Computed values

Bi2TeSeI2 (#6) by r2SCAN+rVV10 → mean Bader charge on bismuth atoms 1.02 e, mean Bader charge on tellurium atoms -0.43 e, mean Bader charge on selenium atoms -0.70 e, mean Bader charge on iodine atoms -0.46 e
TbCoSn (Pnma) by r2SCAN → mean Bader charge on terbium atoms 1.45 e, mean Bader charge on cobalt atoms -0.55 e, mean Bader charge on tin atoms -0.90 e
ZrTi2Ge (Cmcm) by r2SCAN → mean Bader charge on zirconium atoms 1.31 e, mean Bader charge on titanium atoms 0.36 e, mean Bader charge on germanium atoms -2.03 e
InIrO4 (P2/c) by r2SCAN → mean Bader charge on indium atoms 2.02 e, mean Bader charge on iridium atoms 2.07 e, mean Bader charge on oxygen atoms -1.02 e
VUI6 (#12) by r2SCAN+U+rVV10 → mean Bader charge on uranium atoms 1.95 e, mean Bader charge on vanadium atoms 1.22 e, mean Bader charge on iodine atoms -0.53 e
CuNi4Ta (#216) by r2SCAN → mean Bader charge on tantalum atoms 1.44 e, mean Bader charge on nickel atoms -0.35 e, mean Bader charge on copper atoms -0.03 e
Ti7Br16 (#14) by r2SCAN+U+rVV10 → mean Bader charge on titanium atoms 1.56 e, mean Bader charge on bromine atoms -0.68 e
KHC5O4S2 (#14) by r2SCAN+rVV10 → mean Bader charge on potassium atoms 0.89 e, mean Bader charge on hydrogen atoms 0.66 e, mean Bader charge on carbon atoms 0.58 e, mean Bader charge on oxygen atoms -1.26 e, mean Bader charge on sulfur atoms 0.28 e
ReCs2I4Cl2 (#12) by r2SCAN+rVV10 → mean Bader charge on cesium atoms 0.83 e, mean Bader charge on rhenium atoms 1.31 e, mean Bader charge on iodine atoms -0.44 e, mean Bader charge on chlorine atoms -0.61 e
Pd2AuBi (Fm-3m) by r2SCAN → mean Bader charge on palladium atoms -0.17 e, mean Bader charge on gold atoms -0.30 e, mean Bader charge on bismuth atoms 0.64 e
InRhZr2 (#123) by r2SCAN → mean Bader charge on zirconium atoms 1.22 e, mean Bader charge on rhodium atoms -1.57 e, mean Bader charge on indium atoms -0.86 e
As2P (P1) by r2SCAN → mean Bader charge on arsenic atoms 0.10 e, mean Bader charge on phosphorus atoms -0.21 e